## tetragonal Rb2CdF4(001) surface in No. 139, 6.9 Å film
r2SCAN+rVV10 results
ionisation energy: 5.92 eV

## GaB2P2Sb in P3m1, (11-20) surface, 9.0 Å film
r2SCAN results
ionisation energy: 4.99 eV

## KAuCl2 in P63/mmc, (11-20) surface, 9.9 Å film
WC results
ionisation energy: 5.79 eV

## InGeS3, sheet
TM results
ionisation energy: 6.36 eV

## monoclinic Ca6SeTe5(010) surface in No. 12, 6.6 Å film
HSE06 results
ionisation energy: 4.47 eV

## trigonal MgCdZnSe3(11-20) surface in No. 156, 10.4 Å film
HSE06 results
ionisation energy: 6.37 eV

## rhombohedral NaYSSe(11-20) surface in No. 160, 8.0 Å film
PBEsol results
ionisation energy: 4.98 eV

## orthorhombic SnZrS3(010) surface in No. 62, 5.5 Å film
PBEsol results
ionisation energy: 5.76 eV

## monoclinic HfGeN2O(010) surface in No. 9, 6.2 Å film
SG4 results
remark: doubtful: the cells may differ in a second way, such as a distortion that only some of them made, so their differences needn't come from the stated change
ionisation energy: 5.46 eV

## CaO2 in C2/c, (010) surface, 5.3 Å film
LDA results
ionisation energy: 3.39 eV

## monoclinic CdSnZnO3(010) surface in No. 11, 6.6 Å film
LDA results
ionisation energy: 5.12 eV

## orthorhombic BaCaZnAs2(110) surface in No. 36, 16.7 Å film
TM results
ionisation energy: 2.86 eV

## monoclinic SnGe5(010) surface in No. 11, 6.2 Å film, hydrogen-capped
r2SCAN results
ionisation energy: 4.71 eV

## orthorhombic SnPtO4(100) surface in No. 65, 13.1 Å film
r2SCAN results
ionisation energy: 7.08 eV

## orthorhombic Rb2AgNbS4(010) surface in No. 70, 6.8 Å film
r2SCAN results
ionisation energy: 4.96 eV

## tetragonal NaMg2AlS4(100) surface in No. 121, 12.0 Å film
r2SCAN+rVV10 results
ionisation energy: 6.36 eV

## monoclinic Ba2ThAg2Se5(010) surface in No. 12, 4.3 Å film
HSE06 results
ionisation energy: 5.40 eV

## CsIBr2 in R-3m, (11-20) surface, 9.6 Å film
r2SCAN results
ionisation energy: 6.04 eV

## monoclinic CsAuTeSe2(001) surface in No. 15, 14.5 Å film
HSE06 results
ionisation energy: 5.23 eV

## orthorhombic YAlO3(110) surface in No. 26, 11.8 Å film
HSEsol results
ionisation energy: 7.08 eV

## tetragonal In2SbBi(110) surface in No. 122, 4.7 Å film
r2SCAN results
ionisation energy: 4.77 eV

## monoclinic Rb2CaZn2S4(010) surface in No. 12, 4.0 Å film
PBEsol results
ionisation energy: 4.50 eV

## orthorhombic Rb2PdF3Br(110) surface in No. 38, 5.4 Å film
r2SCAN+rVV10 results
remark: doubtful: the cells may differ in a second way, such as a distortion that only some of them made, so their differences needn't come from the stated change
ionisation energy: 4.98 eV

## orthorhombic SrCaMgAsSb(100) surface in No. 36, 9.0 Å film
HSE06 results
ionisation energy: 3.98 eV

## monoclinic Bi3GaO6(001) surface in No. 14, 8.1 Å film
PBEsol results
ionisation energy: 5.28 eV

## RbLaSe2 in R-3m, (11-20) surface, 4.4 Å film
PBEsol results
ionisation energy: 4.76 eV

## imiterite (Ag2HgS2) in P21/c, (010) surface, 11.8 Å film
r2SCAN results
ionisation energy: 5.57 eV

## monoclinic Cu2CdGeS3Se(010) surface in No. 8, 7.8 Å film
LDA results
ionisation energy: 5.69 eV

## monoclinic Cd3Zn2Te5(010) surface in No. 8, 6.7 Å film
r2SCAN results
ionisation energy: 5.49 eV

## rhombohedral CrAlF6(11-20) surface in No. 148, 7.4 Å film
PBEsol results
ionisation energy: 7.45 eV

## tetragonal Ba2Se3(110) surface in No. 109, 6.4 Å film
HSE06 results
ionisation energy: 4.56 eV

## tetragonal Sn3Ge2Si(100) surface in No. 119, 8.6 Å film, hydrogen-capped
SCAN+rVV10 results
ionisation energy: 4.64 eV